DFT results

Crystal & System & Theory & Remark & log10 of the fractional coverage of physisorbed or chemisorbed intact molecules in equilibrium with the gas at 250 °C, not counting reactions \\
\hline
methylated amorphous SiO$_2$ with 2.8 × 10¹⁴ Si-CH$_3$/cm² and 1.4 × 10¹⁴ OH/cm² (SiOCH model) & (tert-butyl)phosphine adsorbed, 1.45 nm² cell, gas at 10 Pa & transition-state theory on HSE06-D3(BJ)//r2SCAN+rVV10 & not checked against measurements; one patch of a glass that a learned potential made; the slab may have a lower form & -6.0 \\